scalar-relativistic r2SCAN predicts that a single gas-phase pair of neutral C and Sr atoms (lowest electronic state found, head-on collision, by centre-of-mass energy) (remark: not checked against measurements) has a minimum internuclear distance at a collision energy of 1000 eV of 0.3929 Å and a minimum internuclear distance at a collision energy of 3000 eV of 0.2453 Å.

scalar-relativistic PBE0 predicts that a single gas-phase pair of neutral H and Au atoms (lowest electronic state found, relative to the separate atoms) (remark: not checked against measurements) has an interaction energy at a separation of 0.7 Å of 39.15 eV, an interaction energy at a separation of 0.8 Å of 21.15 eV, an interaction energy at a separation of 0.9 Å of 10.76 eV, an interaction energy at a separation of 1 Å of 4.631 eV, an interaction energy at a separation of 1.1 Å of 1.006 eV and an interaction energy at a separation of 1.2 Å of -1.096 eV.

ωB97M-V/SMD//B3LYP-D4 gives the breaking of the Si-N bond of the SiN_x model cluster Si(NHSiH3)F2-NHSiH3 by the HF/H3O⁺ pair in water (3 further explicit waters, etchant at 1 mol/L, its parts already together, an alternative to the lowest path found, associative path) (remark: this method missed its lab check; ωB97M-V's Si-N barriers are far below those from measured etch rates) an activation free energy at 25 °C (largest rise from the reactants or any earlier minimum) of 53.2 kJ mol⁻¹.

r2SCAN + T-matrix and Boltzmann transport predicts that a vacancy on O's site in beta-Ga2O3 (space group C2/m) (threefold (two octahedral Ga neighbors) O site, neutral, 1e20 defects/cm³) (remark: this method missed its lab check; the longest shear waves are probably too slow; a lower structure may have been missed; this charge state may not be the stable one) has an average inverse relaxation time for phonon-defect scattering at 1 THz of 9.2 ns⁻¹.

transition-state theory on r2SCAN+rVV10 gives the reaction HfCp(NMe2)3 → C11H22HfN3* + H* (by C-H scission; HfCp(NMe2)3 = (cyclopentadienyl)tris(dimethylamido)hafnium) at a full inhibitor layer of 1,2,4-triazole (bound by triazole → C2H3N3*; 3.8 per nm²), less one molecule per cell, on bare Ru(0001) (1.57 nm² cell, gas at 10 Pa) (remark: not checked against measurements; assumes that the H is carried off; with estimated vibrations) a log10(net TOF / s⁻¹) at 150 °C, without competing reactions of 0.1, a log10(net TOF / s⁻¹) at 250 °C, without competing reactions of -1.1 and a log10(net TOF / s⁻¹) at 350 °C, without competing reactions of -2.0.

a collision-limit estimate on ωB97M-V//PBE0-D3(BJ) predicts that the gas-phase reaction Ni(CO)3(PF3) → Ni(CO)2(PF3) + CO (remark: not checked against measurements; unsure, as CCSD(T) disagrees) has a log10 of the upper-bound first-order rate constant (s⁻¹) in the high-pressure limit at 200 °C of 6.8, a log10 of the upper-bound first-order rate constant (s⁻¹) in the high-pressure limit at 300 °C of 8.9 and a log10 of the upper-bound first-order rate constant (s⁻¹) in the high-pressure limit at 400 °C of 10.3.

LAK on r2SCAN geometries gives an In atom (bonded to 6 O; 2.95 Å from the defect) at an O vacancy holding two H (charge +2; as one H on metal and a hydroxyl; the missing O was bonded to 3 In and 1 Ga; nearest metals Ga at 1.9 Å, In at 2.3 Å, In at 2.4 Å, In at 2.6 Å and In at 3.5 Å) in low-density a-InGaZnO4 (ρ = 5.53 g/cm³) (remark: such values missed their lab check, which had only other elements; a learned potential made the glass; includes a lasting rearrangement of the glass) an indium-115 quadrupolar coupling C_Q of -80 MHz.

rev-vdW-DF2 predicts that a substitutional I impurity at a lattice site 3.6 Å beneath the (100) surface of Cu has a vertical offset of I above the highest atoms of the clean substrate of -3.48 Å, an off-centre displacement of the iodine atom of 0.08 Å, an I–Cu nearest-neighbour distance of 2.64 Å, a q_Bader(I) of -0.09 e and a maximum host-atom displacement of 0.28 Å.